Calculated properties

r2SCAN+rVV10 gives orthorhombic Ba₇Ga₄As₉ (space group Pmmn) a mean Bader basin volume (Ba) of 28.6 Å³, a mean Bader basin volume (Ga) of 16.4 Å³ and a mean Bader basin volume (As) of 35.7 Å³.